Calculated properties

## NbC [P6₃/mmc]
DFT (PBEsol) results
formation energy: -0.62 eV/atom
experiment: NbC (face-centred cubic, Fm-3m): formation enthalpy = -140.6 kJ/mol